Simulation summary

Q: What does r2SCAN give for the N_O defect in a-In-Ga-O (In/Ga = 3/1) (at an O site originally bonded to Ga at 1.81 Å, Ga at 1.99 Å, In at 2.10 Å) (remark: a learned potential made the glass; not checked against measurements, and a related check on crystals missed; one site in one model; includes a lasting rearrangement of the glass)?
A: The charge-state transition level (+/-) referenced to the VBM is 1.16 eV.

Task: estimate the HSE06+rVV10 on r²SCAN+rVV10 geometries result for one Cr atom on free-standing monolayer 1H-MoS2 with two neighbouring S vacancies in the upper face (remark: not checked against measurements; assumes that the spin changes freely).
Answer: through-layer migration barrier for an atom landing on the upper face, relative to its landing site 3.69 eV and ΔE‡ for upward passage through the sheet, relative to the landing site on the lower face 2.81 eV

Q: What does HSE06 on r²SCAN geometries give for an In atom (bonded to 5 O and 1 H; to 5 O without the defect; 1.99 Å from the defect) at interstitial H (charge -1; as H on metal; nearest metals Ga at 1.8 Å, In at 2.0 Å, Ga at 2.8 Å, Ga at 3.0 Å and Ga at 3.2 Å) in In-Ga-Zn oxide (amorphous, 2:3:1 metal atomic ratio) (remark: such values missed their lab check, which had only other elements; a learned potential made the glass; usually not the lowest form at this charge)?
A: The ¹¹⁵In quadrupolar coupling constant C_Q is 250 MHz.

Q: What does one-shot HSE06 on r²SCAN+rVV10 orbitals and geometries give for a free-standing (-111) film of 5 cation layers cut from monoclinic (P21/c) HfO2 (with 1 × (3 O replaced by 2 N) on each face per 44 Å² cell) (remark: not checked against measurements)?
A: The surface formation energy (mean of both faces, relative to the crystal and free NH3 and H2O at 0 K) is 3.0 J/m^2, the energy above the monoclinic bulk (space group P21/c), with NH$_3$ and H$_2$O referenced to the free molecules at 0 K is 819.2 meV per cation, the ΔE$_{rxn}$ for the bare film reacting with NH$_3$ to release H$_2$O, per 3 O exchanged for 2 N (negative = exothermic) is 5.119 eV and the ionization energy shift with respect to the bare film (referenced to the bulk band edge, average of both faces) is -0.36 eV.